When a Ga atom (neighbours O at 1.83, 1.83, 1.86 and 1.88 Å; nearest metal Ga at 2.87 Å; 3.99 Å from the defect) at interstitial H (charge 0; as a hydroxyl; nearest metals Ga at 2.1 Å, Ga at 2.5 Å, Ga at 2.6 Å, Ga at 3.0 Å and Ga at 3.0 Å) in am-Ga₂O₃ is calculated with LAK on r2SCAN geometries (remark: not checked against measurements; a learned potential made the glass; it may ionize in a larger cell; the isotropic part lacks core polarization; this form is never the stable one in HSE06), the ⁶⁹Ga isotropic hyperfine coupling constant is 88.0 MHz, the principal value of A(⁶⁹Ga) with the smallest magnitude is 85.0 MHz, the ⁶⁹Ga hyperfine principal value (intermediate in magnitude) is 86.0 MHz and the largest-magnitude ⁶⁹Ga A-tensor principal component is 92.0 MHz.
When a Ga atom (neighbours O at 1.85 and 1.89 Å; H at 1.55 Å; nearest metal Zn at 2.69 Å; 1.55 Å from the defect) at an O vacancy holding one H (charge 0; as H on metal; the missing O was bonded to 1 In, 1 Ga and 1 Zn; nearest metals Ga at 1.6 Å, In at 1.8 Å, Ga at 2.6 Å, Ga at 3.5 Å and Ga at 3.6 Å) in am-InGaZnO₄ is calculated with HSE06 on r2SCAN geometries (remark: not checked against measurements; a learned potential made the glass; the structure isn't a minimum in HSE06; this method's Ga and In couplings were 30 to 70% too small in two measured radicals; the isotropic part lacks core polarization; this form is never the stable one in HSE06), the ⁶⁹Ga isotropic hyperfine coupling constant is -7.0 MHz, the principal value of A(⁶⁹Ga) with the smallest magnitude is -87.0 MHz, the ⁶⁹Ga hyperfine principal value (intermediate in magnitude) is -94.0 MHz and the largest-magnitude ⁶⁹Ga A-tensor principal component is 160 MHz.